[r2SCAN+rVV10] TiRh₄Al₃ in P4/mmm, tetragonal, Ti_{Al}⁰ (site 2 of 3), 32 atoms per supercell, pure elements as reference: formation energy E_f = 1.05 eV
[HSE06] Cd₄HgSeTe₄ in Imm2, orthorhombic, (100) face, 9.1 Å thick layer: surface energy σ = 0.20 J m⁻²
[PET-OMat-S (machine-learned potential)] Ni₃PdPt₄Bi₈ in P-3m1, trigonal: K0 = 93 GPa
[PET-MAD-S 1.6 (machine-learned potential)] In₃BiTe₄ in I4/mmm, tetragonal: elastic constant C44 = 9.35 GPa, isotropic Poisson ratio (VRH) = 0.325, speed of sound (longitudinal, polycrystalline) = 2.898 km s⁻¹, transverse sound velocity vt of the polycrystalline aggregate = 1.476 km s⁻¹, elastic Debye temperature θD = 155.6 K
[r2SCAN] VW₃C₄ in Fmm2, orthorhombic: mean nearest-neighbour (NN) distance of tungsten for a coordination number of 6 = 2.183 angstrom
[r2SCAN+rVV10] Y₂MnS₄ in Cmc2₁, orthorhombic, V_{Y}⁰ (7-fold site), cell size N_atoms = 28 (remark: not the ground state): total spin magnetic moment of the cell = 17 μB, largest single-site spin moment (m_max) = 4.404 μB
[LDA] BSe in R-3m, rhombohedral, 2D sheet, layer count 1: valence band maximum below the vacuum level = 5.93 eV
[r2SCAN] Na2ZrGe2O7 in P-1, F substituting for O (site 4 of 7), 1 in 14 (remark: doubtful: differences from other cells or methods may come from unequal k-meshes, smearings or other settings): largest single-site spin moment (m_max) = 0.145 μB
[BEEF-vdW] In₃AsSSe₂ in Pmn2₁, orthorhombic, (100) face, 10.3 Å thick layer: theoretical Eg = 0.97 eV
[SevenNet-l3i5 (machine-learned potential)] YMoN₃ in Pmc2₁, orthorhombic: V/N = 13.5 Å^3/atom
[HISS] NaGeP in P6₃mc, hexagonal, (11-20) face, 5.4 Å thick layer: valence band maximum below the vacuum level = 4.42 eV
[PBEsol] Zr₄Sb₂AsP in P-3m1, trigonal, V_{Zr}⁰ (3-fold site), 32 atoms per supercell, pure elements as reference: formation energy E_f = 4.03 eV
[r2SCAN] MnZnTi2O6 in R3, neutral Zn vacancy, 40-atom cell: average outward breathing displacement of the defect's nearest neighbours = 0.164 angstrom, largest host-atom relaxation distance = 0.207 angstrom
[PBEsol] mcbirneyite (Cu₃V₂O₈), (001) face, 6.1 Å thick layer (remark: doubtful): surface energy σ = 0.38 J m⁻²
[PBEsol] D019 Fe₃Ga, Cr_{Fe}, sublattice concentration 1/18 (remark: doubtful): mean density of states in a window of roughly ±0.4 eV centred on EF = 0.834 states/eV per atom, spin polarization P close to the Fermi level = -8.81 %, total spin magnetic moment of the cell = 32.85 μB, largest single-site spin moment (m_max) = 2.183 μB
[HSE06] VGaO3 in P63/mmc, (10-10) surface, 5.5 Å film: largest single-site spin moment (m_max) = 1.616 μB